Computed values

1. ScZrN2 [P4/mmm], -1% uniaxial strain along [110]: PET-OMAD-S (machine-learned potential) energy relative to the unstrained cell 1.668 meV/atom, uniaxial stress, positive in tension -4.798 GPa
2. NiCu3Ag2 [P-3m1], +1% uniaxial strain along [0001]: DFT-r2SCAN mean transverse strain -0.286 %
3. HgPb3Se3Te [R3m]: DFT-PBEsol mean electron effective mass 0.16 electron masses
4. K3TaSe3S [Cm]: rev-vdW-DF2 volume 32 Å³ per atom
5. ZrNbAl4 [F-43m], +1% biaxial strain in the (001) plane, other dimensions held: PET-OMat-S (machine-learned potential) (remark: without LO-TO splitting) highest zone-center phonon frequency 490 cm⁻¹
6. BaGa2SeSTe2 [Ama2]: DFT-PBEsol mean electron effective mass 0.35 electron masses
7. CdBe3S3Se [Pmm2], -1.5% uniaxial strain along [100]: DFT (LDA) energy relative to the unstrained cell 1.490 meV/atom, uniaxial stress, positive in tension -1.935 GPa
8. YAgSe2 [P-421m]: r²SCAN+D3(BJ) hole mass (harmonic mean over directions) 0.540 m_e
9. SrCaMgPAs [Cmc21], at 1 GPa: DFT-r2SCAN lowest optical phonon at the zone centre (negative if imaginary) 83.53 cm⁻¹
10. CaWO4 [I41/a]: HISS computed smallest direct gap 6.707 eV
11. Ba3MgO [Pm-3m]: DFT (LDA) (remark: without LO-TO splitting) highest zone-center phonon frequency 142 cm⁻¹
12. Sc2O [P6_3mc]: DFT-r2SCAN lattice constant a 3.218 Å, lattice constant c 10.42 Å, density 3.765 g/cm³, mean distance to the nearest neighbour 2.226 Å
13. TaNb2Cr2Mo [Cmmm], +1.2% biaxial strain in the (010) plane: AM05 computed band gap 0.0 eV
14. GaAl2P2As [P3m1], -1% uniaxial strain along [11-20]: DFT-r2SCAN (remark: without LO-TO splitting) highest zone-center phonon frequency 442 cm⁻¹
15. STO (SrTiO3) [P2_1/m], -3% uniaxial strain along [001]: DFT-r2SCAN static dielectric constant 11 [experiment: unstrained SrTiO3 (Pm-3m): static permittivity 300 (microwave)]
16. InAl4N2P3 [R3m], +3% biaxial strain in the (10-10) plane: r²SCAN+rVV10 volume 18 Å³ per atom